Computed values

Q: What does HSE06 give for a defect pair of nitrogen substituting for oxygen and a hydrogen interstitial defect in A-type lanthanum(III) oxide (charge +1, spin 1/2, on the O site with 6 La at a mean 2.73 Å, about C1 symmetry, nucleus: La with 6 O at 2.31 to 2.79 Å and 1 N at 2.80 Å, 2.8 Å from the atom with the most spin) (remark: this charge is never the stable one; the isotropic part lacks core polarization)?
A: The isotropic ¹³⁹La hyperfine coupling a is 6.49 MHz and the axial ¹³⁹La hyperfine coupling b (A∥ = a + 2b) is 12.8 MHz.